DFT results

## HfTi<sub>5</sub>N<sub>6</sub> (hafnium titanium nitride) (C2/m)
r2SCAN results
unscreened plasma energy of free electrons: 6.63 eV
least unscreened plasma energy over polarisations: 6.26 eV
lowest plasmon: 2.77 eV
width of clear window above plasmon: 0.00 eV
plasmonic quality −ε1/ε2 at 633 nm: 4.0
sunlight absorbed by an opaque piece: 23 %

## Pd-Pt-Bi compound PdPt<sub>2</sub>Bi (Imma)
r2SCAN results
unscreened plasma energy of free electrons: 3.36 eV
least unscreened plasma energy over polarisations: 2.99 eV
plasmonic quality −ε1/ε2 at 633 nm: 0.02
sunlight absorbed by an opaque piece: 39 %
daylight through a 10 nm film: 15 %
width of hyperbolic range: 0.00 eV

## FeCo3 (Imma)
r2SCAN results
unscreened plasma energy of free electrons: 7.35 eV
least unscreened plasma energy over polarisations: 6.91 eV
lowest plasmon: 15.92 eV
plasmonic quality −ε1/ε2 at 633 nm: 0.04
sunlight absorbed by an opaque piece: 33 %
daylight through a 10 nm film: 25 %

## Ba-Au-Bi compound BaAu<sub>4</sub>Bi<sub>2</sub> (I4/mmm)
r2SCAN+rVV10 results
unscreened plasma energy of free electrons: 5.61 eV
lowest plasmon: 10.95 eV
plasmonic quality −ε1/ε2 at 633 nm: 0.38
sunlight absorbed by an opaque piece: 35 %
daylight through a 10 nm film: 28 %
width of hyperbolic range: 0.00 eV

## 4H-copper
r2SCAN results
unscreened plasma energy of free electrons: 8.90 eV
plasmonic quality −ε1/ε2 at 633 nm: 0.97
sunlight absorbed by an opaque piece: 22 %
daylight through a 10 nm film: 32 %
width of hyperbolic range: 0.00 eV
mean interband ε2 from 800 to 2500 nm: 3.8
expt.: Cu (Fm-3m): plasma energy 8.76 eV (Drude fit to optical data)

## Ti-Nb-Ga compound TiNbGa (P6<sub>3</sub>/mmc)
r2SCAN results
unscreened plasma energy of free electrons: 3.40 eV
least unscreened plasma energy over polarisations: 2.91 eV
lowest plasmon: 18.39 eV
sunlight absorbed by an opaque piece: 42 %
daylight through a 10 nm film: 17 %
width of hyperbolic range: 0.00 eV

## half-Heusler MnIrSb (F-43m)
r2SCAN results
unscreened plasma energy of free electrons: 4.90 eV
lowest plasmon: 15.63 eV
sunlight absorbed by an opaque piece: 51 %
daylight through a 10 nm film: 34 %
mean interband ε2 from 800 to 2500 nm: 14

## FeIr4CuGa2 (P4/mmm)
r2SCAN results
unscreened plasma energy of free electrons: 5.23 eV
least unscreened plasma energy over polarisations: 5.09 eV
lowest plasmon: 20.50 eV
sunlight absorbed by an opaque piece: 44 %
daylight through a 10 nm film: 20 %
width of hyperbolic range: 0.00 eV